First-principles data

When the manganese-fluorine pair (Mn(Ga)–Fᵢ) in α-gallium nitride (charge +2, spin 1/2, about Cs symmetry, nucleus: Ga with 4 N at 1.93 to 1.99 Å, 3.19 Å from the atom with the most spin, mean of 2 alike) is calculated with PBEsol on HSE06 geometries (remark: may be spin-contaminated; the sign means little, as η is near 1), the quadrupole coupling eQVzz/h of ⁶⁹Ga is 12.2 MHz.
We ran PBEsol on HSE06 geometries on C on O's site next to Fe on Ga's site in β-Ga2O3 (C2/m) (charge +3, spin 2, on the Ga site with 6 O at a mean 2.00 Å and the O site with 3 Ga at a mean 1.87 Å, about Cs symmetry, nucleus: Ga with 4 O at 1.79 to 1.92 Å, 2.8 Å from the atom with the most spin, mean of 2 alike) and found that its quadrupole coupling eQVzz/h of ⁶⁹Ga is 34.3 MHz and its net spin on the atom (in its Voronoi cell) is 0.002 electrons.